First-principles data

Al₃Mn₄Ta [P4/mmm]
functional: PET-OMat-S (machine-learned potential)
min. optical phonon freq. at Γ (imag. as negative): 93.89 1/cm

TiNb₂O₆ [C2/c]
functional: MACE-MPA-0 (machine-learned potential)
min. optical phonon freq. at Γ (imag. as negative): 66.00 1/cm

In₈Cu₂AuCo [I4/mmm]
functional: PET-OMat-S (machine-learned potential)
min. optical phonon freq. at Γ (imag. as negative): 56.78 1/cm

Fe2Pd5 [Immm]
functional: EAM (force field)
min. optical phonon freq. at Γ (imag. as negative): 50.22 1/cm